We ran PBEsol on the (0001) surface of V2WMo2 (R-3m) (4.4 Å film) and found that its surface energy γ is 3.27 J m⁻².
When the TiHfSi(1 0 0) surface (P4/nmm) (film 11.2 angstroms in thickness) is calculated with PET-OMat-S (machine-learned potential), the surface energy γ is 2.10 J m⁻².